Simulation summary

formula & case & method & result \\
\hline
second transition state in the aqueous cleavage of the Si-C bond of SiF3-CH2OH (a cluster model of a low-k film, as made or after a plasma) by water & 3 further explicit waters, in pure water, associative path; at this point: Si-O forms, Si-C breaks and H transfer & ωB97M-V/SMD//B3LYP-D4 & Wiberg bond index (WBI) for the Si-C bond to the departing group 0.41; IAO charge on the central Si atom 1.96 e; IAO atomic charge on the departing C atom -0.42 e \\
second transition state in the aqueous cleavage of the Si-C bond of SiF3-CH2Cl (a cluster model of a low-k film, as made or after a plasma) by F⁻ & 3 further explicit waters, etchant at 1 mol/L, associative path; at this point: Si-O forms & ωB97M-V/SMD//B3LYP-D4 & Wiberg bond index (WBI) for the Si-C bond to the departing group 0.71; IAO charge on the central Si atom 1.94 e; IAO atomic charge on the departing C atom -0.71 e; Wiberg bond index of the forming Si–O bond 0.06 \\
the first intermediate in the aqueous cleavage of the Si-C bond of SiF3-CH2F (a cluster model of a low-k film, as made or after a plasma) by HF2⁻ & 3 further explicit waters, etchant at 1 mol/L, associative path; at this point: adduct & ωB97M-V/SMD//B3LYP-D4 & Wiberg bond index (WBI) for the Si-C bond to the departing group 0.73; IAO charge on the central Si atom 1.96 e; IAO atomic charge on the departing C atom -0.40 e \\